DFT results

YAG (Y3Al5O12) (Ia-3d), B on Al's site, on the 24d site with 4 O neighbours at a mean 1.77 Å
functional: DD-RSH-CAM
remark: this charge state isn't settled
displacement of B from the lattice site in charge state +1: 0.59 Å

monoclinic Ga2O3, substitutional boron on the gallium site (B_{Ga}), 4i Wyckoff site, 4 O neighbours, mean distance 1.85 Å
functional: DD-RSH-CAM
displacement of B from the lattice site in charge state +1: 0.67 Å